First-principles data

Calculations on gaseous Cu(thd)2⁺ (triplet, cation of: bis(2,2,6,6-tetramethyl-3,5-heptanedionato)copper) with ωB97M-V//ωB97X-D3(BJ) (remark: the singlet is spin-contaminated, so the true gap is probably about twice this; a ground state's spin is unsure) yield an electronic energy of the singlet relative to the triplet of 0.02 eV.

Calculations on gaseous MnCp(CO)(N2) (name: carbonyl(cyclopentadienyl)(dinitrogen)manganese) with PBE0-D3(BJ)//ωB97X-D3(BJ) (remark: the singlet is spin-contaminated, so the true gap may differ much; a ground state's spin is unsure) yield an electronic energy of the singlet relative to the triplet of 0.40 eV.

With PBE0-D3(BJ)//ωB97X-D3(BJ), we obtain for gaseous MoCl3(NCMe)⁻ (triplet, rearranged, anion of: (acetonitrile)trichloromolybdenum) (remark: the singlet is spin-contaminated, so the true gap may differ much) an electronic energy of the singlet relative to the triplet of 0.26 eV.